{"compound": "GaSb", "space_group": "F-43m", "system": "in biaxial tension in (110), equal strains in the plane, free along its normal", "method": "RPBE", "remark": "not checked against measurements", "ideal biaxial strength (first maximum of the true stress) [GPa]": 6.69, "in-plane equibiaxial strain ΔL/L_0 at the stress peak [%]": 16}